With harmonic transition-state theory on r2SCAN+rVV10//rev-vdW-DF2, we obtain for SiH2Cl2* → SiHCl2* + H* on the Si-terminated CoSi2(111) surface with 3.6 CO/nm² preadsorbed (surface cell area 1.12 nm²) (remark: the same calculation in rev-vdW-DF2 missed its lab check on clean surfaces' barriers) a log10 of the forward rate constant in s⁻¹ (200 °C) of 4.8, a log10 of the forward rate constant in s⁻¹ (300 °C) of 6.0, a log10 of the forward rate constant in s⁻¹ (400 °C) of 6.9, a log10 of the backward rate constant in s⁻¹ (300 °C, per site at unit coverages) of 1.9 and a log10 of the reaction probability per collision from the gas (300 °C, if the layer doesn't block it) of -6.0. Calculations on the reaction Ir(MeCp)(chd)* → Ir(cyclo[CH2CHCHCHCHCH])(MeCp)* + H* on Ir(211) precovered with 7.7 CO per nm² (1.82 nm² cell, chd: 1,3-cyclohexadiene) with harmonic transition-state theory on optB88-vdW//rev-vdW-DF2 (remark: the same calculation in rev-vdW-DF2 missed its lab check on clean surfaces' barriers; an adsorbate's ring lies on the surface, and has nearly left its metal; may be too fast, as any rise to the separated fragments isn't counted) yield a log10 of the forward rate constant in s⁻¹ (200 °C) of 13.0, a log10 of the forward rate constant in s⁻¹ (300 °C) of 13.0 and a log10 of the forward rate constant in s⁻¹ (400 °C) of 13.0. Calculations on the dissociation of adsorbed CHOH into adsorbed HCO and adsorbed H on the Si-terminated (021) surface of ZrSi2 (c < a < b setting) with harmonic transition-state theory on RPBE//rev-vdW-DF2 yield a log10 of the forward rate constant in s⁻¹ (200 °C) of 8.9, a log10 of the forward rate constant in s⁻¹ (300 °C) of 9.6, a log10 of the forward rate constant in s⁻¹ (400 °C) of 10.1 and a log10 of the backward rate constant in s⁻¹ (300 °C, per site at unit coverages) of 2.5. Calculations on the reaction MoH2(EtCp)2* → MoH2(cyclo[C(CH2CH2)CHCHCHCH])(EtCp)* + H* on Mo(110) precovered with 9.1 CO per nm² (surface cell area 1.75 nm²) with harmonic transition-state theory on RPBE//rev-vdW-DF2 (remark: an adsorbate's ring lies on the surface, and has nearly left its metal; an adsorbed state may be short-lived; the barrier may be far too high, as the path may not begin at the reactant's lowest pose; may be too fast, as any rise to the separated fragments isn't counted; the reactant is unbound in this method, so this means little) yield a log10 of the forward rate constant in s⁻¹ (200 °C) of -19.1, a log10 of the forward rate constant in s⁻¹ (300 °C) of -13.7 and a log10 of the forward rate constant in s⁻¹ (400 °C) of -9.8.